Simulation summary

1. EuTi2Ir2 (I4/mmm, no. 139): PBEsol compression modulus 140 GPa
2. LiMgTlO3 (Imm2, no. 44): PBEsol compression modulus 105 GPa
3. SrPbCu2O2S2 (P3m1): rVV10 compression modulus 67 GPa
4. MgCu2GeTe4 (I-42m, no. 121): PET-OMat-S (machine-learned potential) compression modulus 46 GPa
5. InAl2As2Sb (Cm): PBEsol compression modulus 59 GPa
6. Mg5CdZn2O8 (P4/mmm, no. 123): MACE-MPA-0 (machine-learned potential) compression modulus 146 GPa
7. ScRh2PtB (P4/mmm, no. 123): PET-OMat-S (machine-learned potential) compression modulus 195 GPa
8. Pd2InGa (P4/mmm): HSE06 compression modulus 136 GPa
9. Ru2GaP (P4/mmm): vdW-DF2 compression modulus 163 GPa
10. ScZr2N3 (P-3m1): PBEsol compression modulus 249 GPa
11. copper zinc germanium selenide (Cu2ZnGeSe4) (I-4, no. 82): PBEsol compression modulus 70 GPa
12. W5MoAl2 (P-4m2): EAM (force field) compression modulus 285 GPa
13. TiIr2Ga (I4/mmm): PET-OMat-S (machine-learned potential) compression modulus 226 GPa
14. In2Al3As4Bi (R3m, no. 160): PBEsol compression modulus 58 GPa
15. KPbSeI (R3m): PBEsol compression modulus 25 GPa
16. CaBi2O6 (P-31m, no. 162): r2SCAN compression modulus 91 GPa